{"formula": "barium thallium sulfide (BaTl2S2)", "sg": "R-3m", "xc": "r2SCAN+rVV10", "modulus of rigidity (Hill average) [GPa]": 15.69, "Hill-averaged Young's modulus [GPa]": 39.94, "elastic constant C11 [GPa]": 57.36, "elastic constant C12 [GPa]": 20.57, "elastic constant C13 [GPa]": 22.23, "elastic constant C33 [GPa]": 30.73}
{"formula": "Rb-Cu-Bi compound Rb5CuBi2", "sg": "R-3m", "xc": "PET-OMat-S+D3(BJ) (machine-learned potential)", "modulus of rigidity (Hill average) [GPa]": 5.32, "Hill-averaged Young's modulus [GPa]": 14.15, "elastic constant C11 [GPa]": 26.56, "elastic constant C12 [GPa]": 11.89, "elastic constant C13 [GPa]": 3.58, "elastic constant C33 [GPa]": 32.87}